Task: estimate the r2SCAN+SOC result for the neutral B interstitial in Hf3ZrIn3 (P6_3/m) (28-atom host supercell).
Answer: DOS near E_F (about ±0.4 eV) 0.633 states/eV per atom

Q: What does hybrid DFT (HSE06) give for a neutral Ge vacancy in Ti5Ge2Si (Fmmm) (32-atom host supercell)?
A: The DOS near E_F (about ±0.4 eV) is 0.788 states/eV per atom.

Q: What does MACE-MPA-0 (machine-learned potential) give for P at the Sn position in Sn2TiO4 (P4_2/mbc) (1/8 substitution)?
A: The substitution energy is -0.09 eV.

Task: estimate the DFT (r2SCAN) result for Mn at the Fe position in Ba3NbFe2O9 (P-3m1) (1/4 substitution).
Answer: DOS near E_F (about ±0.4 eV) 0.092 states/eV per atom, spin polarisation in the vicinity of the Fermi level 27.90 %, M_tot per cell 17 μ_B and max. atomic spin moment m_s 3.963 μ_B

Q: What does hybrid DFT (HSE06) give for a neutral Zn vacancy (site 2 of 3) in Au4Zn3In (P4/mmm) (32-atom host supercell, chemical potentials taken from the elemental phases) (remark: doubtful: it includes the strain energy of another functional's geometry)?
A: The E_f is 0.57 eV.

Task: estimate the PBEsol+DMFT result for Cd substituting for Cu (site 2 of 5) in Co3Ag4Cu5 (P3m1) (20% Cd).
Answer: largest local d moment surviving at long times in the paramagnet 1.485 μ_B and maximum equal-time d-shell moment 1.830 μ_B

Task: estimate the DFT (PBEsol) result for the IrCo7(11-20) surface (R-3m) (5.1 Å thick layer).
Answer: WF 4.66 eV

Task: estimate the WC result for the AuAg4(110) surface (I4/m) (9.1 Å thick layer) (remark: doubtful: it includes the strain energy of another functional's geometry).
Answer: surface energy σ 1.26 J/m^2